r2SCAN meta-GGA run on hexagonal Ca₆RuGa₂ (P6̄2m, #189) finished: magnetic moment = 0.03 μ_B/atom
r2SCAN+rVV10 run on La3CoBi (I4/mcm) finished: reflection dip wavelength λ_dip = 670 nm, reflectivity at the dip = 41 %
r2SCAN+U run on triclinic MnTi₃Sb₂(PO₄)₆ (P1, #1) finished: shortest P–O bond length = 1.50 Å, shortest Ti–O bond length = 1.82 Å, shortest Mn–O bond length = 2.03 Å, shortest Sb–O bond length = 2.03 Å
r2SCAN+rVV10 run on Pb4La2O7 (P-1) finished: conduction-band mass along the layers = 0.59 m_0, DOS effective mass m_d* of the conduction band = 2.8 m_0, effective density of states in the conduction band at 300 K = 1.2e+20 cm^-3, CB1–CB2 separation = 0.02 eV, effective mass of a hole (m*_h) = 2.1 m_0, effective hole mass in the layer plane = 2.1 m_0
r2SCAN meta-GGA run on cubic MoBe₂₂ (Fd3̄m, #227) finished: 450 nm reflectance = 49 %, 550 nm reflectance = 59 %, 633 nm reflectance = 59 %, 650 nm reflectance = 58 %
r2SCAN meta-GGA run on rhombohedral K₂Pr₂IrO₇ (R3̄c, #167) finished: principal component of the electric field gradient at the potassium site = -3.58 ×10²¹ V/m², asymmetry parameter of the electric field gradient at K = 0.00, absolute value of eQV_zz/h at the potassium nucleus = 5.22 MHz, highest nuclear quadrupole resonance frequency of potassium = 2.61 MHz
r2SCAN meta-GGA run on rhombohedral CaLa₂Ni₃Pt₆ (R3̄m, #166) finished: d ln M/d ln V = 1.90, inverse volume compressibility = 153 GPa
r2SCAN meta-GGA run on tetragonal Y₃ZrIr₄ (P4/mmm, #123) finished: unscreened free-carrier plasma energy ħω_p = 4.30 eV, smallest principal Drude plasma energy ħω_p = 3.30 eV, ħω of the lowest plasmon = 11.77 eV, quasi-static Q_LSPR (−ε_1/ε_2) at 633 nm = 0.53, solar absorptivity of the opaque material = 39 %, T_vis of a 10 nm film = 41 %
r2SCAN meta-GGA run on CeCdAsN (P4/nmm) finished: principal component of the electric field gradient at the cadmium site = -1.86 ×10²¹ V/m², asymmetry parameter of the electric field gradient at Cd = 0.00, principal component of the electric field gradient at the arsenic site = 8.22 ×10²¹ V/m², asymmetry parameter of the electric field gradient at As = 0.00, absolute value of eQV_zz/h at the arsenic nucleus = 61.8 MHz, highest nuclear quadrupole resonance frequency of arsenic = 30.9 MHz
HSE06 hybrid DFT run on Rb2BaSnTe4 (I-42m) finished: calculated smallest direct band-gap energy E_g,dir = 1.77 eV, calculated band gap with SOC = 1.56 eV, calculated E_g^dir (with SOC) = 1.70 eV
r2SCAN meta-GGA run on Sc6ZnSb2 (P-62m) finished: ε_2 at 0.5 eV excluding the intraband (Drude) term = 24, ε_2 at 0.75 eV excluding the intraband (Drude) term = 21, ε_2 at 1 eV excluding the intraband (Drude) term = 24, ε_2 at 1.25 eV excluding the intraband (Drude) term = 20, ε_2 at 1.5 eV excluding the intraband (Drude) term = 25, ε_2 at 2 eV excluding the intraband (Drude) term = 13
r2SCAN meta-GGA run on Ta3Nb4Mo (P4/mmm) finished: elastic tensor component C11 = 287 GPa, elastic tensor component C12 = 151 GPa, elastic tensor component C13 = 150 GPa, elastic tensor component C33 = 276 GPa, elastic tensor component C44 = 38.4 GPa, elastic tensor component C66 = 38.3 GPa
r2SCAN meta-GGA run on tetragonal BaAuZn₂Ga (I4mm, #107) finished: Ba 5d PDOS at E_F (states/eV/Ba atom) = 0.83, Au 5d PDOS at E_F (states/eV/Au atom) = 0.058, Zn 3d PDOS at E_F (states/eV/Zn atom) = 0.008, Ga 4s PDOS at E_F (states/eV/Ga atom) = 0.042, Ga 4p PDOS at E_F (states/eV/Ga atom) = 0.78
r2SCAN meta-GGA run on hexagonal MgAgGa (P6̄2m, #189) finished: 450 nm reflectance = 77 %, 550 nm reflectance = 71 %, 633 nm reflectance = 68 %, 650 nm reflectance = 67 %
r2SCAN meta-GGA run on orthorhombic Pt₅Zn₆ (Immm, #71) finished: 450 nm reflectance = 53 %, 550 nm reflectance = 59 %, 633 nm reflectance = 65 %, 650 nm reflectance = 66 %
HSE06 hybrid DFT run on orthorhombic Sr₃Sb₂O (Cmcm, #63) finished: calculated band gap E_g = 0.00 eV
r2SCAN+rVV10 run on SrEuI4 (P2/m) finished: electron effective mass = 0.62 m_0
r2SCAN+rVV10 run on monoclinic TlSbCl₆ (C2/c, #15) finished: shortest Sb–Cl bond length = 2.39 Å, shortest Tl–Cl bond length = 3.42 Å
r2SCAN meta-GGA run on Ba2AgTeO6 (Fm-3m) finished: unscreened free-carrier plasma energy ħω_p = 2.74 eV, ħω of the lowest plasmon = 1.19 eV, transparency bandwidth above the plasmon resonance = 0.00 eV, quasi-static Q_LSPR (−ε_1/ε_2) at 633 nm = 0.30, solar absorptivity of the opaque material = 73 %, T_vis of a 10 nm film = 93 %
r2SCAN meta-GGA run on tetragonal Ba₂Au₇Zn (P4̄m2, #115) finished: plasma frequency = 4.07 eV, square root of the mean-square Fermi velocity = 6.91 ×10⁵ m/s, resistivity–mean free path product (ρλ) = 22.0 ×10⁻¹⁶ Ω m², lowest plasma frequency ω_p = 3.15 eV, ħω_p (max) = 4.46 eV, ρ × λ (best axis) = 18.9 ×10⁻¹⁶ Ω m²
r2SCAN+rVV10 run on tetragonal Rb₂PoI₆ (I4/m, #87) finished: enthalpy of formation = -0.95 eV atom⁻¹
r2SCAN meta-GGA run on trigonal SrGeSeO₆ (P3̄1c, #163) finished: enthalpy of formation = -1.73 eV atom⁻¹
r2SCAN meta-GGA run on TaCuZnGa (Pmmm) finished: avg. Im ε_inter for λ from 800 to 2500 nm = 19
r2SCAN+rVV10 run on Na6PbBr8 (Fm-3m) finished: ratio of bulk to shear moduli (K/G) = 1.68, compressional wave velocity = 3.04 km s⁻¹, shear wave velocity = 1.75 km s⁻¹, average sound velocity = 1.94 km s⁻¹, Debye temperature = 191 K, minimum lattice contribution to the thermal conductivity = 0.40 W/(m·K)
r2SCAN+rVV10 run on trigonal AuSb₂ (P3̄m1, #164) finished: ε_1 at 633 nm = -41, dielectric loss factor ε″ at 633 nm wavelength = 21
GW (G0W0@r2SCAN) run on orthorhombic La₂ScTaO₇ (Imma, #74) finished: calculated smallest direct band-gap energy E_g,dir = 5.62 eV, QP weight at the VBM = 0.76, spectral weight of the quasiparticle peak at the CBM = 0.80, calculated band gap with SOC = 5.45 eV, calculated E_g^dir (with SOC) = 5.50 eV
r2SCAN+rVV10 run on tetragonal BaPd₂Bi₂ (I4/mmm, #139) finished: Ba 5p PDOS per atom integrated over occupied states = 6.0, occupied Ba 5p band center relative to the Fermi level = -13.82 eV, Pd 4d PDOS per atom integrated over occupied states = 9.4, occupied Pd 4d band center relative to the Fermi level = -2.91 eV, Bi 6s PDOS per atom integrated over occupied states = 1.8, occupied Bi 6s band center relative to the Fermi level = -11.28 eV
r2SCAN meta-GGA run on Li2MgIn (Fm-3m) finished: ε_2 at 0.5 eV excluding the intraband (Drude) term = 27, ε_2 at 0.75 eV excluding the intraband (Drude) term = 19, ε_2 at 1 eV excluding the intraband (Drude) term = 5.8, ε_2 at 1.25 eV excluding the intraband (Drude) term = 8.2, ε_2 at 1.5 eV excluding the intraband (Drude) term = 14, ε_2 at 2 eV excluding the intraband (Drude) term = 29
r2SCAN meta-GGA run on murashkoite (FeP) finished: average Bader volume of Fe = 9.3 Å³, average Bader volume of P = 13.4 Å³
r2SCAN meta-GGA run on monoclinic PtAg₄ (C2/m, #12) finished: avg. Im ε_inter for λ from 800 to 2500 nm = 23
r2SCAN meta-GGA run on Mn5Si (P4/mmm) finished: unscreened free-carrier plasma energy ħω_p = 3.52 eV, smallest principal Drude plasma energy ħω_p = 2.75 eV, ħω of the lowest plasmon = 17.09 eV, solar absorptivity of the opaque material = 46 %, T_vis of a 10 nm film = 24 %, spectral extent of optical hyperbolicity = 0.00 eV
HSE06 hybrid DFT run on orthorhombic NaNp₂S₃ (Immm, #71) finished: calculated band gap E_g = 0.00 eV